bare a-InGaZnO₄ surface, O atom (bonded to O, In and Zn of the surface) of adsorbed atomic O, surface coverage 0.86 nm⁻² by HSE06 ΔSCF on r2SCAN+rVV10 geometries (remark: not checked against measurements; one small patch, and a learned potential made the glass; a bond of the surface opens; less sure, as electrons probably drifted into a level that the hole pulls down) -> O 1s BE shift from O with 2 bonded H neighbors in H₂O vapor -1.66 eV